{"compound": "4H-carborundum", "system": "complex formed by a Ga dopant on a Si site and a vanadium dopant on a Si site, 4H polytype, charge -1, spin 1/2, on the hexagonal site of Si and the quasi-cubic site of Si, about Cs symmetry, nucleus: Si with 4 C at 1.85 to 1.90 Å, 3.11 Å from the atom with the most spin, mean of 2 alike", "method": "DD-PBE0 on HSE06 geometries", "remark": "the isotropic part lacks core polarization", "isotropic ²⁹Si hyperfine coupling a [MHz]": -24.5, "axial ²⁹Si hyperfine coupling b (A∥ = a + 2b) [MHz]": -1.74}
{"compound": "diamond cubic elemental silicon", "system": "Au_Si-In_Si pair, charge +1, spin 1/2, about Cs symmetry, nucleus: Si with 3 Si at 2.33 to 2.35 Å and 1 In at 2.54 Å, 6.27 Å from the atom with the most spin", "method": "HSE06", "remark": "the isotropic part lacks core polarization", "isotropic ²⁹Si hyperfine coupling a [MHz]": -13.9, "axial ²⁹Si hyperfine coupling b (A∥ = a + 2b) [MHz]": -7.04}